DFT results

When the (100) surface of MnP-type NiSi (Pnma) (7.7 Å film) is calculated with PBE, the work function is 4.6 eV. In the lab, NiSi (Pnma) shows a work function of 4.82 eV.
We ran PBE on a zinc-blende BP(110) slab (F-43m, No. 216) (film 4.8 angstroms in thickness) and found that its work function is 5.9 eV.
We ran PBEsol on a (110) film of Co (about 9 Å thick) and found that its work function is 4.5 eV.
When a PdNiSi2(100) slab (Pmn21, No. 31) (film 8.5 angstroms in thickness) is calculated with r²SCAN, the work function is 4.8 eV.
When a Mo3Ag2(100) slab (C2/m, No. 12) (film 6.8 angstroms in thickness) is calculated with PBEsol, the work function is 4.4 eV.
When a ZrTiSi2(010) slab (P21/m, No. 11) (film 3.7 angstroms in thickness) is calculated with LDA, the work function is 4.3 eV.
We ran PBEsol on the (100) surface of YFe2Si2 (I4/mmm) (3.9 Å film) (remark: doubtful) and found that its work function is 4.4 eV.
When a TiTaSi4(010) slab (Amm2, No. 38) (film 3.5 angstroms in thickness) is calculated with PBEsol, the work function is 4.7 eV.
When a sheet of CuSbPCl (P3m1) (3 layers) is calculated with PBE+D3(BJ) (remark: doubtful), the work function is 6.3 eV.
When a ZrSi2(110) slab (Fddd, No. 70) (film 11.0 angstroms in thickness) is calculated with r²SCAN, the work function is 3.7 eV. In experiments on ZrSi2 (Cmcm), the work function is 3.9 eV (approximate mid-value of reported values).
When a TaW2Mo2(010) slab (Fmm2, No. 42) (film 6.8 angstroms in thickness) is calculated with PBE, the work function is 4.8 eV.
We ran PBE on a HfNbC2(11-20) slab (R-3m, No. 166) (film 6.4 angstroms in thickness) and found that its work function is 3.6 eV.